Computed values

When a neutral Pb vacancy (site 3 of 4) in Pb$_{4}$Sn$_{3}$S$_{7}$ (Imm2) (28-atom supercell, referenced to the pure elements) is calculated with mBEEF (remark: doubtful: it includes the strain energy of another functional's geometry), the formation energy is 0.98 eV.